Simulation summary

## a-InGaZnO4 at a low density of 5.53 g/cm³, O atom (bonded to 1 In, 1 Ga and 2 Zn; 2.49 Å from the defect) at an O vacancy holding two H (charge 0; as two H on metals; the missing O was bonded to 2 In, 1 Ga and 1 Zn; nearest metals Ga at 1.7 Å, Zn at 2.1 Å, In at 2.5 Å, In at 2.8 Å and Ga at 2.9 Å)
r2SCAN results
remark: such values missed their lab check; a learned potential made the glass
C_Q(¹⁷O): 1.60 MHz
ηQ: 0.73